PET-OMat-S (machine-learned potential) run on LaZn3Al in I4mm, +1.6% uniaxial strain along [110] finished: volume per atom = 20.3 Å³/atom